Simulation summary

Q: What does optB88-vdW//r2SCAN+rVV10 give for the reaction OH* + BuSH → SBu* + H2O (BuSH = butanethiol) on 2×1 reconstruction of Si(100) with one OH and one H coadsorbed on each dimer and OH at the same end of every dimer in a row (1.18 nm² cell) (remark: r2SCAN+rVV10 missed its lab check on barriers)?
A: The barrier height measured from the adsorbed state is 1.08 eV and the apparent activation energy relative to the separated reactants is 0.31 eV.

Task: estimate the ωB97M-V//r2SCAN+rVV10 result for the reaction O-[C3H9Si]* + Ru(acac)2(CO)2 → O-Ru(acac)(CO)2* + [C3H9Si]acac (Ru(acac)2(CO)2 = bis(acetylacetonato)dicarbonylruthenium) at a full inhibitor layer of (dimethylamino)trimethylsilane (bound by SiMe3(NMe2) + H* → SiC3H9* + C2H7N; 2.8 per nm²), less one molecule per cell, on amorphous SiO2 with 4.1 OH per nm² (1.45 nm² cell) (remark: not checked against measurements; a higher saddle may lie on the way; crowded by its periodic images; one patch of a glass that a learned potential made; the slab has a lower form).
Answer: barrier height measured from the adsorbed state 2.81 eV